Simulation summary

Compound  Symmetry  Case  Method  Remark  Result
GeSi<sub>2</sub>  Pmna  Co<sub>Si</sub> (next to 4 Si), 1 out of 16  SOGGA  doubtful  net spin magnetisation per cell 0.104 μ_B; largest on-site spin moment 0.053 μ_B
Cu<sub>4</sub>Al(100) surface  I4/m  8.6 Å thick film  N12  -  calculated band gap 0.00 eV
Ti4VN4  I4/m  -  TM  -  density of electronic states g(E) within roughly 0.2 eV on either side of the Fermi level 0.454 states/eV per atom
Rb<sub>2</sub>KRhF<sub>6</sub>  Fm-3m  Ag<sub>K</sub>, 1 out of 4  DFT (PBEsol)  -  calculated max. energy gap near E<sub>F</sub> 1.047 eV; calculated HOMO-LUMO gap 1.047 eV
In<sub>7</sub>P<sub>2</sub>Sb<sub>5</sub>  Cm  -  HISS  -  calculated HOMO-LUMO gap 0.058 eV
Cu<sub>6</sub>Al(11-20) surface  R-3m  6.5 Å thick film  DFT (r2SCAN)  -  specific surface energy 1.55 J/m²
Zr<sub>2</sub>NiCu  P2<sub>1</sub>/m  -  PET-OMat-S (machine-learned potential)  -  formation enthalpy -0.30 eV/atom
Pb2Sn2HgS5  Cm  Br substituting for S (site 5 of 5), 1 in 15  DFT (LDA)  doubtful: it includes the strain energy of another functional's geometry  substitution energy E<sub>sub</sub> 0.09 eV
Mg2Pd2In3  C2/m  (100) surface, 4.6 Å film  MS1  doubtful  density of electronic states g(E) within roughly 0.2 eV on either side of the Fermi level 0.536 states/eV per atom
TiSi2-type RuAl<sub>2</sub>  -  Zn<sub>Ru</sub>, 1 out of 8  hybrid DFT (HSE06)  -  calculated HOMO-LUMO gap 0.000 eV
TiMoSe<sub>2</sub>Te<sub>2</sub>  P3m1  -  rev-vdW-DF2  -  density of electronic states g(E) within roughly 0.4 eV on either side of the Fermi level 0.443 states/eV per atom
SrPtZn(11-20) surface  P6<sub>3</sub>/mmc  6.5 Å thick film  DFT (r2SCAN)  -  specific surface energy 0.96 J/m²
Pd<sub>2</sub>AsTe  P2<sub>1</sub>/c  -  HSE12s  -  density of electronic states g(E) within roughly 0.4 eV on either side of the Fermi level 0.380 states/eV per atom
LaCoGe<sub>3</sub>  I4mm  Sn<sub>Ge</sub> (5-fold site), 1 out of 15  DFT (r2SCAN)  -  unit-cell parameter a 4.373 Å; c 9.895 Å; mean dopant–nearest-neighbour distance 2.453 Å; per-atom volume change ΔV/V<sub>0</sub> 1.890 %
Ru2PtCuAl2  P4/mmm  Pd substituting for Pt, 1 in 4  hybrid DFT (HSE06)  -  density of electronic states g(E) within roughly 0.4 eV on either side of the Fermi level 0.640 states/eV per atom
Pd5Ag7  C2/m  -  WC  doubtful: it includes the strain energy of another functional's geometry  formation enthalpy -0.03 eV/atom